Simulation summary

Formula  Space group  System  Theory  Remark  Result
amorphous indium gallium zinc oxide with an atomic ratio of In:Ga:Zn = 5:1:6  -  O atom (neighbours Ga at 1.86 Å (which has 4 O), Zn at 1.99 Å (4 O), Zn at 1.99 Å (4 O), In at 2.24 Å (6 O)), quenched, defect-free, sample ID 3, 1 eV broadening applied, energy calibrant: measured ZnO peak  r2SCAN with a full core hole  such values missed their lab check; a learned potential made the glass  O K-edge onset energy (σ = 0.25 Mb) 532.17 eV; centroid energy of the O K-edge absorption spectrum between 528 and 548 eV 538.84 eV; O K-edge NEXAFS peak position (1st of 3) 533.7 eV; E_peak (O K-edge XAS, 2nd of 3 peaks) 537.5 eV; position of the 3rd of 3 oxygen K-edge X-ray absorption peaks 544.1 eV
hexagonal lanthanum(III) oxide  -  pair made of a Si substitutional on La and a vacancy on the O sublattice, most favourable atomic arrangement for each defect charge  HSE06  not checked against measurements  shift of the defect formation energy on -1.5% hydrostatic volume change, q = +3, Fermi level pinned at the valence band maximum 9 meV; shift of the defect formation energy on +1.5% hydrostatic volume change, q = +3, Fermi level pinned at the valence band maximum -39 meV; formation energy at -2% (001) biaxial strain relative to the unstrained crystal, charge state +3, Fermi level at the valence band maximum -446 meV; ΔE_form (-1% strain, uniaxial stress ∥ [100], q = +3, EF at VBM, most stable orientation) 19 meV; ΔE_form (+1% strain, uniaxial stress ∥ [100], q = +3, EF at VBM, most stable orientation) 4 meV
Al(OEt)3 adsorbed on α-cristobalite SiO2(101) with 4.9 single silanols per nm²  -  molecularly adsorbed at 0.61 per nm²  r2SCAN+rVV10  this method missed its lab check; counts from the monomer, though the vapour can be largely dimers  electronic adsorption energy ΔE_ads, exothermic negative -2.16 eV
chlorine at the Σ27 (115)[1-10] symmetric tilt boundary in face-centered cubic copper  -  segregation site: most compressed Cu, boundary area per solute atom = 1.00 nm²  r2SCAN  this method missed its lab check  impurity segregation energy with respect to the substitutional position in bulk Cu (negative = attractive) 0.13 eV
first transition state in the aqueous cleavage of the Si-B bond of SiH2(OH)-BH3⁻ (a cluster model of boron-doped silicon) by HF  -  3 further explicit waters, etchant at 1 mol/L, direct path with no adduct; at this point: H transfer  B3LYP-D4/C-PCM  -  Si(central)–B(leaving) bond length 2.002 angstrom; absolute value of the imaginary frequency 543 cm-1
the reaction CH3CH2OH* → CH2CH2OH* + H* on Rh(111) precovered with 9.9 CO per nm²  -  1.01 nm² cell  harmonic transition-state theory on RPBE//rev-vdW-DF2  any barrier to entering the layer is left out  log10 of the reactive sticking coefficient at 300 °C, neglecting site blocking by the layer -24.2
the gas-phase dissociative electron attachment e⁻ + (COF)2 → CFCFO + O⁻  -  parent molecule: oxalyl fluoride  r2SCAN-D4//ωB97X-D3(BJ)  not checked against measurements; a ground state's spin is unsure  0 K thermochemical threshold energy 6.37 eV
(Zn, Ti)-codoped w-AlN with Zn on 25% and Ti on 25% of cation sites  -  fully relaxed Al24Zn12Ti12N48 supercell, one special quasi-random structure  r2SCAN  the same calculation in r2SCAN+rVV10 missed its lab check  electromechanical coupling factor kt² 6.6 %
gas-phase reaction PtI3 → PtI2 + I  -  -  r2SCAN-D4//PBE0-D3(BJ)  not checked against measurements; spin-orbit coupling is treated only roughly  BDE_298 135.9 kJ/mol
reaction Mo((CH3)3CNH2)((CH3)3CN)(NH2)* → Mo((CH3)3CN)(NH2)* + (CH3)3CNH2* on Mo/N-terminated β-Mo2N(001)  -  -  optB88-vdW//rev-vdW-DF2  this method puts whole depositions too far uphill; the program warned about an electronic state  ΔE_rxn (species adsorbed separately) -0.51 eV
wurtzite zinc(II) oxide  -  Li hopping between interstitial positions, path: the lowest for long-range travel along one line, charge +1  r2SCAN  not checked against measurements  migration barrier 0.62 eV
Si-Si bond oxidation in an aqueous medium with HO2⁻ as the oxidant (silicon represented by a Si(SiH3)2(OH)-SiH3 cluster)  -  oxidation via a stepwise pathway, no additional explicit solvent water, etchant at 1 M  ωB97M-V/SMD//B3LYP-D4  this method missed its lab check; with so few waters the separated reactants lie too high, so the etchant seems too reactive  electronic energy of the pre-reaction complex with respect to the separated reactants -69.7 kJ/mol; ΔE_elec of TS1 (Si–O formation, H transfer) vs. separated reactants -37.5 kJ/mol; ΔE_elec of the intermediate (adduct) vs. separated reactants -77.6 kJ/mol; electronic energy of the second transition state relative to the separated reactants (Si-O forms, Si-Si breaks, O-O breaks and H transfer) -68.0 kJ/mol; product complex (PC) electronic energy relative to infinitely separated reactants -594.9 kJ/mol
an isolated pair of neutral He and Cd atoms  -  lowest electronic state found, the interaction energy over the bare nuclei's repulsion  scalar-relativistic r2SCAN  not checked against measurements  screening function φ(0.07 Å) 0.567; screening function φ(0.1 Å) 0.470; screening function φ(0.125 Å) 0.405; screening function φ(0.15 Å) 0.353; screening function φ(0.2 Å) 0.279; screening function φ(0.25 Å) 0.227
gaseous THF  -  name: tetrahydrofuran  ωB97M-V//ωB97X-D3(BJ)  -  energy change on structural relaxation of the cation after vertical ionization -0.14 eV
indium(III) phosphide  F-43m, no. 216  under negative hydrostatic pressure  RPBE  not checked against measurements  theoretical isotropic tensile strength σth (first peak in true stress) 7.95 GPa; mean linear strain ε_eng at σ_peak 14 %
(0001) surface of β-Si3N4 with 6.0 NH2 nm⁻² and 6.0 NH nm⁻²  -  etch step (*N)2(*NH)SiF + HF(g) + H2O(g) → (*N)(*NH)SiF2 + *NH + H2O(g) (HF breaking the Si-N back bond (to *N), with H2O as the proton's relay), cell area 1.50 nm²  r2SCAN+rVV10  the saddle covers only a later part of the step  r(Si-F) at the TS, bond formed 1.70 angstrom; r(O-H) at the TS, bond formed 0.96 angstrom; r(N-H) at the TS, bond formed 1.04 angstrom; F-H separation at the saddle point (bond broken in the reaction) 3.08 angstrom; O-H separation at the saddle point (bond broken in the reaction) 1.92 angstrom; Si-N separation at the saddle point (bond broken in the reaction) 1.95 angstrom
B2 RhZn  -  -  r2SCAN + Boltzmann transport with electron-phonon scattering  this method missed its lab check  phonon-limited electrical resistivity at 295 K 4.45 μΩ-cm; electron mean free path at 295 K, ρλ/ρph 16.5 nm
interstitial O in amorphous In-Ga-Zn oxide (In:Ga:Zn = 4:1:1)  -  charge -1, with O bonded to In at 2.18 Å, In at 2.21 Å, Zn at 2.29 Å  r2SCAN  a learned potential made the glass  AIM charge q(O) of that atom -0.94 e
diamond cubic silicon  Fd-3m, no. 227  substitutional Cr dopant, charge -1, spin 3/2, about C3v symmetry, nucleus: Si with 4 Si at 2.33 to 2.36 Å, 4.01 Å from the atom with the most spin, mean of 3 alike  r2SCAN on HSE06 geometries  the isotropic part lacks core polarization  isotropic hyperfine constant a(²⁹Si) -15.0 MHz; anisotropic ²⁹Si hyperfine constant b (A∥ = a + 2b) -1.09 MHz
bare Ru(0001)  -  reaction TaCl5 → TaCl4* + Cl* (dissociative adsorption), 1.01 nm² cell  transition-state theory on r2SCAN+rVV10  this method missed its lab check on barriers  log10 of the rate constant in s⁻¹ from the adsorbed state at 100 °C 11.3; log10 of the rate constant in s⁻¹ from the adsorbed state at 200 °C 11.5; log10 of the rate constant in s⁻¹ from the adsorbed state at 300 °C 11.7; log10 of the rate constant in s⁻¹ from the adsorbed state at 400 °C 11.8
wz-Al0.75Sc0.25N with a cation-site In concentration of 4.17%  -  fully relaxed Al34Sc12In2N48 supercell, one special quasi-random structure  LDA  -  ε11^S (static, ⊥ c) 9.55; static k value along c at fixed strain 12.53
the reaction cyclo[C(CH2CH3)CH2CH2CH2CH]* → cyclo[C(CH2CH3)CH2CH2CHCH]* + H* on Mo(110)  -  -  optB88-vdW//rev-vdW-DF2  the same calculation in rev-vdW-DF2 missed its lab check  activation barrier relative to the adsorbed reactant 0.42 eV; apparent activation barrier, referenced to the gas-phase reactant -1.20 eV
orthorhombic HfO2(100)/amorphous Al2O3 stack  -  O atom (bonded to 2 Al at 1.83 to 1.98 Å and 2 Hf at 2.12 to 2.25 Å; at the interface) in a stack  r2SCAN ΔSCF on HSE06 geometries  atoms' shifts narrowly missed their lab check; one small model of the interface  O 1s core-electron binding-energy shift ΔEb against the site-averaged value inside orthorhombic HfO2 0.91 eV
dissociation of adsorbed CH3N into adsorbed CH2N and adsorbed H on the Ru/Si-terminated (110) surface of CsCl-type RuSi  -  -  rev-vdW-DF2  this method missed its lab check  activation barrier relative to the adsorbed reactant 0.86 eV
reaction of aqueous [Sn(H2O)5]2+ with F- to form [SnF(H2O)3]+ and 2 H2O  -  -  r2SCAN-D4/SMD//B3LYP-D4 with no outer waters  the same calculation in ωB97M-V/SMD missed its lab check; the method's mean absolute error on like measurements is 8.8 log units  log10 K_assoc at T = 25 °C 23.3
first transition state in the aqueous cleavage of the Si-H bond of Si-H on the dimer of a nine-atom cage cut from Si(100) and capped with H (a cluster model of silicon) by water  -  3 further explicit waters, in pure water, associative path; at this point: Si-O forms and 2 H transfers  B3LYP-D4/C-PCM  -  Si(central)–H(leaving) bond length 1.496 angstrom; absolute value of the imaginary frequency 410 cm-1; r(Si–O, forming) 1.934 angstrom; angle between the forming bond and the leaving-group bond 88 deg
O3/GaN(0001) with NH2 and NH3 on the top-layer Ga atoms in a 3:1 ratio  -  molecularly adsorbed at 0.95 per nm²  r2SCAN+rVV10  the slab has an unscreened polarization field; at best metastable, as a reacted form is lower in r2SCAN+rVV10  net Bader charge of the adsorbate -0.27 e; change in vacuum level on adsorption 0.45 eV
amorphous Ga-Zn-O with Ga:Zn = 1:1  -  O atom (bonded to 2 Ga and 1 Zn; 2.97 Å from the defect) at an O vacancy (charge 0; the missing O was bonded to 2 Ga and 1 Zn; nearest metals Zn at 1.6 Å, Ga at 1.6 Å, Ga at 2.7 Å, Zn at 3.7 Å and Ga at 3.7 Å)  HSE06 on r2SCAN geometries  such values missed their lab check; a learned potential made the glass  C_Q (e²qQ/h) of ¹⁷O 6.60 MHz
gas-phase dissociation MoCl3(OMe)⁺ → MoCl3⁺ + OCH3  -  -  ωB97M-V//ωB97X-D3(BJ)  not checked against measurements  0 K dissociation energy 4.08 eV
amorphous-phase Ga2O3  -  Ga atom (neighbours O at 1.85, 1.92, 1.93, 1.95 and 1.97 Å; nearest metal Ga at 2.84 Å; 5.08 Å from the defect) at an O vacancy (charge +1; the missing O was bonded to 4 Ga; nearest metals Ga at 1.8 Å, Ga at 2.2 Å, Ga at 2.2 Å, Ga at 2.3 Å and Ga at 3.4 Å)  r2SCAN  a learned potential made the glass; this form is never the stable one in HSE06  local s spin magnetization inside the PAW sphere 0.003 electrons; p-electron spin moment of the atom within its PAW sphere 0.003 electrons; d spin density integrated over the atom's PAW sphere 0.001 electrons
4H-silicon carbide  -  interstitial Co, most favourable atomic arrangement for each defect charge  HSE06  not checked against measurements  minimum principal component of the elastic dipole tensor, charge state +1, Fermi level at the valence band maximum (positive for expansion) 5.3 eV; intermediate principal value of the force dipole tensor (elastic dipole, positive for dilation of the crystal) in the +1 charge state, EF at the valence band top 14.5 eV; P_max(q = +1, EF = E_VBM), largest eigenvalue of the elastic dipole tensor (positive = expansion) 14.5 eV
decomposition AlBrI* → AlBr* + I* over Al-terminated γ-TiAl(110)  -  -  optB88-vdW//rev-vdW-DF2  this method puts whole depositions too far uphill  ΔE_rxn (species adsorbed separately) 0.17 eV